SiMe3(NHSiMe3) adsorbed on aminated monoclinic HfO2(001), with 3.8 bridging NH2 and 3.8 bridging OH per nm², coverage 0.95 per nm², intact / ωB97M-V//r2SCAN+rVV10 (remark: not checked against measurements; the surface is metastable, as it has a lower form) / energy of adsorption, negative when adsorption is favorable: -1.03 eV
α-cristobalite SiO2(101) with 4.9 single silanols per nm², reaction O-Ni(C5H5)* + H2O + H2O → O-Ni(OH)* + CpH + H2O (co-reactant's ligand exchange; following O-H* + NiCp2 → O-Ni(C5H5)* + CpH; the grafted Ni is bonded to one O of the surface), 1.63 nm² cell / transition-state theory on HSE06-D3(BJ)//r2SCAN+rVV10 (remark: r2SCAN+rVV10 missed its lab check on barriers; a higher saddle may lie on the way; a spin crossing wasn't calculated; the path was followed in a higher electronic state; the products lie above the transition state) / lg(k/s⁻¹), adsorbed state → TS, at 100 °C: -17.1 / lg(k/s⁻¹), adsorbed state → TS, at 200 °C: -11.0 / lg(k/s⁻¹), adsorbed state → TS, at 300 °C: -7.1 / lg(k/s⁻¹), adsorbed state → TS, at 400 °C: -4.3